Calculated properties

TiCr3CuTe8 (R3m, #160) was studied in r2SCAN meta-GGA, where its net magnetic moment μ equals 0.63 μB per atom.
Within r²SCAN+SOC, Ag2CrO2 (P-3m1, #164) is found to have a net magnetic moment μ of 0.55 μB per atom.
Within DFT (PBEsol), Sc4Zr3TiCo8 (Pm-3m, #221) (remark: doubtful) is found to have a net magnetic moment μ of 0.08 μB per atom.
Within r²SCAN+rVV10, the (010) surface of Ti3MoCo2Si3 (Amm2) (5.4 Å film) is found to have a net magnetic moment μ of 0.29 μB per atom.
UCu2P2 (P-3m1, #164) was studied in r2SCAN meta-GGA, where its net magnetic moment μ equals 0.40 μB per atom.
EuMg2Ge2 (Fmmm) was studied in BEEF-vdW, where its net magnetic moment μ equals 1.42 μB per atom.
The (010) surface of Sc2MnFeCGe2 (Cm) (5.5 Å film) was studied in r2SCAN meta-GGA, where its net magnetic moment μ equals 0.65 μB per atom.
Within TASK, a (110)-oriented surface of K3ReH6 (Fm-3m, #225) (9.0 Å film) is found to have a net magnetic moment μ of 0.07 μB per atom.
KLiTiCrSe4 (P2/m, #10) was studied in DFT (PBEsol), where its net magnetic moment μ equals 0.50 μB per atom.
The (11-20) surface of Co5Cu (P-6m2) (3.7 Å film) was studied in r2SCAN meta-GGA, where its net magnetic moment μ equals 1.64 μB per atom.
Within LDA+U, a (001)-oriented surface of Cs2PuO2Cl4 (C2/m, #12) (11.8 Å film) is found to have a net magnetic moment μ of 0.22 μB per atom.
Within MS1, a sheet of InCrS3 (Cmc21) (2 layers) is found to have a net magnetic moment μ of 0.60 μB per atom.
Within r2SCAN meta-GGA, the (010) surface of Rb2TiF5 (Immm) (12.6 Å film) is found to have a net magnetic moment μ of 0.12 μB per atom.
A (010)-oriented surface of Ag2MnCr2S6 (C2/m, #12) (15.4 Å film) was studied in DFT (PBEsol), where its net magnetic moment μ equals 0.81 μB per atom.
Within vdW-DF, a (100)-oriented surface of VNbO4 (P-421m, #113) (4.7 Å film) is found to have a net magnetic moment μ of 0.33 μB per atom.
A nanosheet of PbMn2Br6 (C2/m, #12) (2 layers) was studied in optB86b-vdW+U, where its net magnetic moment μ equals 1.11 μB per atom.
Within r2SCAN meta-GGA, the (11-20) surface of V2CS (R-3m) (6.1 Å film) (remark: doubtful) is found to have a net magnetic moment μ of 0.25 μB per atom.
A (100)-oriented surface of PbFCl-type HoSF (3.7 Å film) was studied in DFT (PBEsol), where its net magnetic moment μ equals 1.33 μB per atom.
Within r2SCAN meta-GGA, the (10-10) surface of Nb2CoNi3 (P63/mmc) (12.3 Å film) is found to have a net magnetic moment μ of 0.63 μB per atom.
A (0001) film of Pt3Ag2 (about 12 Å thick, with Ru for the outermost Pt) was studied in DFT (PBEsol), where its net magnetic moment μ equals 0.43 μB per atom.
A sheet of Hf2VS4Te2 (C2/m) (1 layer) was studied in rVV10, where its net magnetic moment μ equals 0.17 μB per atom.
CrSeBr (P3m1, #156) was studied in HSE06 hybrid DFT, where its net magnetic moment μ equals 1.00 μB per atom.
A (11-20)-oriented surface of Fe2Ni5 (R-3m, #166) (4.9 Å film) was studied in r2SCAN meta-GGA, where its net magnetic moment μ equals 1.43 μB per atom.
A (100)-oriented surface of zircon-type YbVO4 (7.0 Å film) was studied in DFT (PBEsol) (remark: 4f moments left out), where its net magnetic moment μ equals 0.00 μB per atom.